Calculated properties

Within r2SCAN meta-GGA, LiTiMoS4 in Imma is found to have a bulk elastic modulus of 65 GPa. Bi2O3 in P63mc was studied in a learned potential, harmonic, on a structure that the potential relaxed and DFT didn't, where its lowest Γ-point optical phonon frequency from a machine-learned potential (negative if imaginary) equals -87 cm⁻¹, its highest Γ-point phonon frequency without LO-TO splitting (machine-learning potential) equals 552 cm⁻¹, its minimum phonon frequency over cell-doubling q-points with a machine-learned interatomic potential (negative values denote imaginary frequencies) equals -77 cm⁻¹, its frequency of the most unstable phonon mode with a machine-learned interatomic potential (negative, or 0 if all modes are stable) equals -87 cm⁻¹ and its upper limit of the phonon spectrum predicted by an ML potential equals 615 cm⁻¹. ordered Sn0.75Si0.25 in P-1, triclinic was studied in r2SCAN meta-GGA, where its atomic volume equals 31 Å^3/atom. Within r2SCAN meta-GGA, Y4InAl3 in P4/mmm is found to have a theoretical band gap of 0.0 eV.